[r²SCAN+SOC] Rb2LaBiS4 (P2/m): calculated E_gap = 1.84 eV